| Compound | Symmetry | Functional | Static permittivity | experiment |
|---|---|---|---|---|
| C$_{16}$H$_{12}$NiO$_{12}$ | P$\bar{1}$, No. 2 | r2SCAN+rVV10 and HSE06 | 4 | - |
| norbergite-type BFe$_{3}$O$_{6}$ | - | r2SCAN+U and HSE06 | 16 | - |
| O$_{2}$RbSb | C2/c, No. 15 | r²SCAN | 9 | - |
| CsMnBr$_{3}$ (cesium manganese bromide) | P6$_{3}$/mmc, No. 194 | r2SCAN+U+rVV10 and HSE06 | 7 | - |
| ordered Sr$_{0.5}$Ca$_{0.5}$Te | R$\bar{3}$m, No. 166 | r2SCAN and r2SCAN+rVV10 | 11 | - |
| La3BeCrS7 | P63 | r2SCAN and HSE06 | 16 | - |
| MgMnO$_{5}$Si | P$\bar{1}$, No. 2 | r2SCAN+U and HSE06 | 19 | - |
| B$_{2}$S$_{6}$Sr$_{3}$ | C2/c, No. 15 | r²SCAN | 9 | - |
| garnet-type Ca$_{3}$In$_{2}$O$_{12}$Si$_{3}$ | - | r²SCAN | 10 | - |
| C6H5O3PSn | Cc | r2SCAN and r2SCAN+rVV10 | 5 | - |
| C$_{3}$Sr$_{2}$ | Fdd2, No. 43 | r²SCAN | 13 | - |
| GaNOZn | Pmc2$_{1}$, No. 26 | r²SCAN | 10 | - |
| Cd$_{2}$MgS$_{3}$ | Cmc2$_{1}$, No. 36 | r²SCAN | 8 | - |
| SrO$_{2}$ (strontium peroxide) | C2/c, No. 15 | r²SCAN | 8 | - |
| Sm2Mo2O7 | I41/a | r2SCAN+U and HSE06 | 27 | - |
| BaOTeZn | P6$_{3}$mc, No. 186 | r2SCAN and r2SCAN+rVV10 | 11 | - |
| CuGaMg$_{2}$S$_{4}$ | I$\bar{4}$2m, No. 121 | r²SCAN | 8 | - |
| monazite samarium phosphate | - | r²SCAN | 11 | static permittivity 11.1 (ceramic, at microwave frequency) |
| pseudowollastonite-type BaGeO3 | C2/c | r²SCAN | 8 | - |
| GaHfO$_{6}$Sb | P4$_{2}$nm, No. 102 | r²SCAN | 16 | - |
| Cl$_{6}$Hg$_{3}$S$_{2}$Zr | P2$_{1}$/c, No. 14 | r2SCAN and r2SCAN+rVV10 | 12 | - |
| β-calcium pentafluoroaluminate | - | r²SCAN | 6 | - |
| RbZnBe3F9 | P-6c2 | r²SCAN | 5 | - |
| Ca4SmO(BO3)3 | Cm | r²SCAN | 10 | - |